DFT results

1. (CH₃)₂NNH₂* on Ru(0001) with C5H5 preadsorbed at 1.9 nm⁻², 1.59 nm² of surface per periodic cell: rev-vdW-DF2 nearest-neighbour N_ads–Ru_surf distance 2.22 Å, max. C-N bond length (adsorbate) 1.48 Å, N-N bond length of the adsorbed species 1.48 Å